Calculated properties

Q: What does r2SCAN+rVV10 give for polar Pca2₁ HfO2 with cation-site fractions of 6.25% La and 6.25% V (stress-free, one quasi-random Hf28La2V2O64 cell, single domain, axis 1 the long one and 3 along the polarization as counted from fluorite) (remark: not checked against measurements; functionals disagree widely)?
A: The stress-form piezoelectric constant (e33) is -1.33 C m⁻².

Q: What does HSE06-D3(BJ)//r2SCAN+rVV10 give for the etch step (*Ge)(*Si)GeH2 → the surface without it + GeH2(g) (GeH2 leaving; once the site has reacted with 1 H2) on (2×1)-reconstructed Si0.5Ge0.5(100) surface with each dimer atom terminated by one hydrogen atom (at the Ge that starts bonded to H at 1.53, H at 1.54, Si at 2.39 and Ge at 2.43 Å, whose 2.39 Å bond breaks, whose 2.43 Å bond breaks, 1.22 nm² cell) (remark: r2SCAN+rVV10 missed its lab check on desorption; one random arrangement of the alloy)?
A: The energy change on reaction to the separated products is 4.29 eV.

Task: estimate the DFT (r2SCAN) result for W in an interstitial position in monoclinic HfO2 (net spin 1 μB at charge +5 and 0 μB at charge +4) (remark: the spin is unsure; an unsure charge correction; such energies were too low in their lab check).
Answer: vertical emission energy for radiative capture of an electron by the defect in charge state +5 2.57 eV and vertical electron photoionization energy of the defect in charge state +4 4.14 eV

Q: What does DFT (r2SCAN) give for a Hf-for-Al substitution adjacent to H in an interstitial position in corundum (Al2O3) (net spin 0 μB at charge 0 and 1 μB at charge -1) (remark: such values missed their lab check)?
A: The lattice relaxation energy in charge state 0, starting from the relaxed structure of charge state -1 is 1.18 eV, the Huang–Rhys factor S for relaxation in charge state 0 from the geometry of charge state -1 is 16, the effective phonon frequency ħΩ for charge state 0 in the 0/-1 configuration coordinate diagram is 65 meV, the effective phonon frequency ħΩ for charge state -1 in the 0/-1 configuration coordinate diagram is 62 meV and the spectral width of the emission at T = 0 K (h⁺ capture, initial q = -1) is 0.73 eV.

Q: What does PBEsol ΔSCF on r2SCAN+rVV10 geometries give for a C atom (in CH3; bonded to 3 H, and to 3 W of the surface) of the adsorbed product of the step NMe2* → NMe* + CH3* (earlier: NMe2 is adsorbed alone) on clean W(110) (coverage 0.88 per nm²) (remark: not checked against measurements; the product may have lower forms)?
A: The core-level C 1s binding-energy shift (relative to C bonded to 3 H and N in gaseous HNMe2, after adding the adsorbate-free surface's work function) is -1.92 eV.

Q: What does r2SCAN on HSE06 geometries give for an Al-for-In substitution adjacent to a N-for-O substitution in cubic In2O3 (charge 0, spin 1/2, on the In site with 6 O at a mean 2.18 Å, about C1 symmetry, nucleus: In with 5 O at 2.11 to 2.22 Å and 1 N at 2.47 Å, 2.47 Å from the atom with the most spin)?
A: The ¹¹⁵In nuclear quadrupole coupling constant is -144 MHz and the ∫(ρ↑ − ρ↓) dV over the atom's Voronoi cell is 0.016 electrons.

Task: estimate the HSE06 on r2SCAN geometries result for an O atom (bonded to 3 In and 1 Ga; 2.96 Å from the defect) at an O vacancy (charge 0; the missing O was bonded to 2 In and 2 Ga; nearest metals Ga at 1.6 Å, In at 1.8 Å, In at 2.5 Å, Ga at 2.8 Å and Zn at 2.9 Å) in amorphous multicomponent oxide with In, Ga and Zn cations in a mole ratio of 2:3:1 (remark: such values missed their lab check; a learned potential made the glass; the sign means little, as η is near 1).
Answer: NQCC C_Q for ¹⁷O 3.02 MHz

Task: estimate the HSE06 ΔSCF on r2SCAN+rVV10 geometries result for a Sn atom (in C3H9Sn; bonded to 3 C, and to O of the surface) of the adsorbed product of the step O-H* + SnMe4 → O-SnMe3* + CH4 on (0001) face of wurtzite-structure ZnO after hydroxylation, carrying 5.6 OH bridges per nm² (coverage 0.92 per nm²) (remark: its lab check passed, but had no case like this; the slab has an unscreened polarization field; the slab's own field lowers the top's lines by roughly 0.2 eV against the substrate's; its calibration, in a metal, may not carry over; the product may have lower forms).
Answer: Sn 3d5/2 BE (vs. E_vac of the adsorbate-free surface, one-point calibration to experiment) 490.00 eV

Task: estimate the rev-vdW-DF2//r2SCAN+rVV10 result for the etch step (*N)SiF3 + HF(g) + HF(g) → *NH + HF(g) + SiF4(g) (HF breaking the last Si-N back bond, with a second HF as the proton's relay; once the site has reacted with 2 HF) on a-Si3N4 surface at coverages of 4.3 nm⁻² for NH2 and 4.3 nm⁻² for NH (at the Si that starts bonded to F at 1.57, F at 1.58, F at 1.59 and N at 1.68 Å, whose 1.68 Å bond breaks, 1.16 nm² cell) (remark: not checked against measurements; its edge-sharing tetrahedra may be unusually reactive; one patch of a glass that a learned potential made; one site of one small amorphous model; the by-product is still bonded; the reference surface relaxed to a lower form; the surface is metastable, as it has a lower form).
Answer: reaction energy before product desorption (relative to isolated reactants) -1.17 eV

Task: estimate the DFT (r2SCAN) result for N in an interstitial position in HfSiO4 [I4_1/amd] (remark: this charge state isn't settled).
Answer: shortest N–O bond length, q = +5 1.24 Å, shortest N–O bond length, q = +4 1.23 Å, shortest N–O bond length, q = +3 1.26 Å, shortest N–O bond length, q = -1 1.51 Å and shortest N–Si bond length, q = -3 1.81 Å

Q: What does DFT (r2SCAN) give for an O atom (bonded to 3 Ga and 1 Zn; 2.68 Å from the defect) at an O vacancy (charge +2; the missing O was bonded to 1 In, 1 Ga and 1 Zn; nearest metals Zn at 2.2 Å, In at 2.4 Å, Ga at 2.7 Å, Ga at 3.2 Å and Ga at 3.8 Å) in amorphous multicomponent oxide with In, Ga and Zn cations in a mole ratio of 1:4:1 (remark: such values missed their lab check; a learned potential made the glass)?
A: The NQCC C_Q for ¹⁷O is 2.79 MHz and the η (EFG) is 0.54.

Q: What does hybrid DFT (HSE06) give for a Li-for-Mg substitution adjacent to a Ti-for-Mg substitution in rock-salt MgO (in its lowest form at each charge) (remark: not checked against measurements)?
A: The relaxation volume ΔV_rel of the 0 charge state is 0.6 Å^3.

Task: estimate the DFT (r2SCAN) result for an O atom (bonded to 3 Ga; 2.36 Å from the defect) at interstitial H (charge -1; as a hydroxyl; nearest metals Ga at 2.4 Å, Ga at 2.6 Å, Ga at 2.7 Å, Zn at 3.0 Å and Ga at 3.2 Å) in amorphous GaZnO_x (Ga/Zn = 5/1) (remark: such values missed their lab check; a learned potential made the glass; metals trap two of the electrons).
Answer: NQCC C_Q for ¹⁷O 5.88 MHz and η (EFG) 0.33

Task: estimate the r2SCAN-D4/SMD//B3LYP-D4 with 12 explicit outer waters result for the aqueous equilibrium [Hf(OH)4(H2O)2] + C4H7NO4 ⇌ [Hf(C4H6NO4)(OH)3(H2O)2] + H2O (ligand, in any protonation state: L-aspartate) (remark: not checked against measurements, and ωB97M-V/SMD's mean absolute error on binding constants is 2.5 log units).
Answer: log K_eq at 25 °C 8.0

Task: estimate the r2SCAN+rVV10 result for the reaction O-H* + ZnEt2 → O-ZnEt* + C2H6 (first ligand exchange) on hydroxylated rutile-SnO2(110) carrying 4.7 terminal OH nm⁻² and 4.7 bridging OH nm⁻² (1.29 nm² cell) (remark: sensitive to the slab's thickness).
Answer: transition-state interatomic distance of the H–C bond made in the reaction 1.53 Å, transition-state interatomic distance of the Zn–O bond made in the reaction 2.08 Å, transition-state interatomic distance of the O–H bond broken in the reaction 1.14 Å, transition-state interatomic distance of the Zn–C bond broken in the reaction 2.12 Å and lower bound on the imaginary frequency of the transition state 720 1/cm

Q: What does harmonic transition-state theory on rev-vdW-DF2 give for the reaction Hf(CH3O)(MeCp)(CH3)* → Hf(CH3O)(CH3)* + (MeCp)* on Si-terminated HfSi(210) (axes b < c < a) (remark: this method missed its lab check on barriers; the barrier may be too low, as DFT didn't follow the whole path; a much lower path may exist)?
A: The log10 k_f(200 °C) in s⁻¹ is -6.0, the log10 k_f(300 °C) in s⁻¹ is -2.6, the log10 k_f(400 °C) in s⁻¹ is -0.2 and the base-10 logarithm of the per-site reverse rate constant in s⁻¹ at 300 °C and unit coverages is 5.6.